When TiMn₂ (#227) (up-up-down-down antiferromagnetic order) is calculated with r2SCAN (remark: doubtful: it includes the strain energy of another functional's geometry), the energy difference ΔE with respect to the FM-initialised solution is -13.41 meV per Mn atom.
We ran PBEsol on La₂CuSn₆ (#38) and found that its DOS near EF (about ±0.2 eV) is 0.257 states/eV per atom.
When In₂NP (#160) (8 GPa) is calculated with PBEsol, the theoretical energy gap is 0.00 eV.
We ran HSE06 on In₂Ga₃P₄As (#8) (uniaxial strain ∥ [100]: -1%) and found that its cell volume per atom is 22.7 Å³ per atom.
We ran N12 on TbOF (#67) and found that its largest local magnetic moment (spin contribution) is 5.770 μ_B.
When PtNiGe₂ (#6) (+2.4% (100) biaxial strain, out-of-plane dimension fixed) is calculated with PET-OMat-S (machine-learned potential), the total energy per atom referenced to zero strain is 15.96 meV/atom and the direction-averaged in-plane stress σip (positive for tension) is 6.521 GPa.
We ran r2SCAN+rVV10 on BiBr₂I (#194) (remark: doubtful: it includes the strain energy of another functional's geometry) and found that its formation energy is -0.38 eV per atom.
When Cd₃HgTe₄ (#42) (uniaxial strain ∥ [110]: +0.75%) is calculated with evGW0@r2SCAN, the theoretical energy gap is 1.08 eV. As measured, Cd0.75Hg0.25Te (alloy, F-43m) has an optical gap of 1.15 eV (film, electrodeposited as x = 0.72, annealed at 300 C with Hg loss, optical absorption).
When HfZr₂CoNi₂Al₃ (#38) is calculated with PBEsol, the DOS near EF (about ±0.2 eV) is 0.695 states/eV per atom.
When Sr₂TeI₂ (#166) is calculated with LDA, the hole conductivity effective mass (directional harmonic mean) is 0.512 m₀, the arithmetic mean of the Voigt and Reuss shear moduli is 11.34 GPa, the aggregate Young's modulus Y (VRH) is 29.21 GPa, the elastic constant C11 is 42.45 GPa and the elastic constant C12 is 13.43 GPa.
We ran mTASK on TlNiAlF₆ (#149) (+3.6% (0001) biaxial strain, out-of-plane dimension fixed) and found that its net magnetic moment μ is 0.22 Bohr magnetons per atom.
We ran LDA on IrRhCoCu (#156) (up-up-down-down antiferromagnetic order) (remark: doubtful) and found that its relative energy vs. the run started with all spins parallel is 194.3 meV per Co atom.
When Fe₅Pt₄Mn (#123) is calculated with BEEF-vdW, the net magnetic moment μ is 1.86 Bohr magnetons per atom.
We ran LAK on V₃PbC (#63) (4 GPa) and found that its DOS near EF (about ±0.2 eV) is 0.568 states/eV per atom.
When Fe₃Pt₂Pd (#74) (spin-polarized, FM) is calculated with PBEsol, the DOS near EF (about ±0.4 eV) is 0.767 states/eV per atom, the spin polarization near EF is -38.06 % and the largest local magnetic moment (spin contribution) is 2.872 μ_B.
When Pt₃Cu₂ (#166) is calculated with MEAM (force field) (remark: without LO-TO splitting), the ω_max(Γ) is 169 cm⁻¹.
We ran MACE-MPA-0 (machine-learned potential) on La2GaO2 (I4/mmm) and found that its formation energy is -2.50 eV per atom.
When Ga₄TeSe₃ (#8) (uniaxial strain ∥ [010]: +0.8%) is calculated with rev-vdW-DF2, the me* is 0.10 m₀.
We ran rev-vdW-DF2 on PtAg₂Sn₄ (#12) and found that its formation energy is -0.09 eV per atom.
When MnPd₅As (#123) (-3% (001) biaxial strain, out-of-plane dimension fixed) is calculated with r2SCAN (remark: not the ground state), the DOS near EF (about ±0.4 eV) is 0.339 states/eV per atom and the largest local magnetic moment (spin contribution) is 4.157 μ_B.
When PbBi3Fe3TiO12 (R3) is calculated with HSE06, the largest local magnetic moment (spin contribution) is 4.148 μ_B.
When K₃AlF₆ (potassium hexafluoroaluminate) (#139) is calculated with r2SCAN, the formation energy is -3.37 eV per atom. In the lab, K3AlF6 (I41/a) shows a formation enthalpy of -3358.1 kJ/mol.
When Fe₇Ni₂ (#164) is calculated with SOGGA11, the cell volume per atom is 12.4 Å³ per atom.
We ran r2SCAN+rVV10 on CoBiS₃ (#12) (remark: doubtful) and found that its hole conductivity effective mass (directional harmonic mean) is 1.377 m₀.